DFT results

tetragonal NaMgBN2 (I-4m2, No. 119) was studied in r²SCAN, where its electron band mass equals 0.45 m_0.
Within DFT-LDA, hexagonal Mg6SeS5 (P-62m, No. 189) is found to have an electron band mass of 0.40 m_0.
Within HSE, orthorhombic Cs2PtP2 (Cmcm, No. 63) is found to have an electron band mass of 0.64 m_0.
Within mBJ, rhombohedral Cs4ZnAs2 (R-3m, No. 166) is found to have an electron band mass of 0.38 m_0.
CaBiSe3 (C2/m) was studied in TASK, where its electron band mass equals 0.33 m_0.
Within GGA-PBEsol, hexagonal Ba2CaCl6 (P-62m, No. 189) is found to have an electron band mass of 0.57 m_0.
Hf2ZrS4Se2 (Cm) was studied in r2SCAN+D3(BJ) (remark: doubtful), where its electron band mass equals 0.62 m_0.
monoclinic CdHg3SSe2Te (Cm, No. 8) was studied in HSE, where its electron band mass equals 0.03 m_0.
Within r²SCAN, hexagonal KScTe2 (P6_3/mmc, No. 194) is found to have an electron band mass of 0.68 m_0.
orthorhombic PbCdTe2 (Pmc2_1, No. 26) was studied in DFT-LDA, where its electron band mass equals 0.40 m_0.
cubic NbRhGe (F-43m, No. 216) was studied in WC, where its electron band mass equals 0.20 m_0.
Within LDA (VWN), cubic Rb2LuInI6 (Fm-3m, No. 225) is found to have an electron band mass of 0.32 m_0.
Within LAK, BaPbF6 (R-3) is found to have an electron band mass of 0.77 m_0.
tetragonal Ga4AlP5 (I-4, No. 82) was studied in HISS (remark: doubtful), where its electron band mass equals 0.36 m_0.
tetragonal CdHgZn2Se4 (P-42m, No. 111) was studied in SG4, where its electron band mass equals 0.04 m_0.
Within r²SCAN, monoclinic BeMg2CdTe4 (Cm, No. 8) is found to have an electron band mass of 0.18 m_0.
Al6P2AsSb3 (P3m1) was studied in HSE, where its electron band mass equals 0.24 m_0.
monoclinic Ag3Mg2BiO6 (C2/m, No. 12) was studied in GGA-PBEsol (remark: doubtful: the gap is so narrow that the bands may be inverted), where its electron band mass equals 0.49 m_0.
tetragonal RbMg4P3 (P4/mmm, No. 123) was studied in r²SCAN, where its electron band mass equals 0.39 m_0.
orthorhombic KLaSn2O6 (Imm2, No. 44) was studied in PBEsol+U, where its electron band mass equals 0.41 m_0.
Cs2BaH4 (I4/mmm) was studied in WC, where its electron band mass equals 0.65 m_0.
Within vdW-DF3-opt2, MgCdZn2O4 (I-42m) is found to have an electron band mass of 0.17 m_0.
SrCa2Al2As4 (C2/m) was studied in WC, where its electron band mass equals 0.32 m_0.
tetragonal aluminum orthoarsenate (I4_1/amd, No. 141) was studied in MS0, where its electron band mass equals 0.32 m_0.